DFT results

[r2SCAN+rVV10] YCF7 in I4/mcm: V/N = 10.7 Å3/atom